DFT results

Calculations on near-interfacial V_O in an amorphous Al2O3/SiO2 bilayer, both layers amorphous (distance to interface 1 = 2.1 Å, in a-Al2O3, Al coordination number 3) with TASK (remark: one site in one model; an unsure charge correction; a lower structure may be missing; the same calculation in HSE06 missed its lab check) yield a transition level above valence band of amorphous Al2O3 (+2/0) of 3.24 eV.

Calculations on an unsaturated Ga bond with As_2O back-bonds near the interface of Al2O3 on cation-terminated In0.5Ga0.5As(001) (within In0.5Ga0.5As at 0.3 Å from interface 2, formed by Al2O3 and the lower In0.5Ga0.5As(001) surface ending in a cation plane) with DFT-HSE06 (remark: one site in one model; one charge is only metastable; its depth differs with its charge; this method failed its lab check on Si and SiC) yield a transition level above valence band of amorphous Al2O3 (0/-1) of 2.84 eV and a transition level below conduction band of amorphous Al2O3 (0/-1) of 2.60 eV.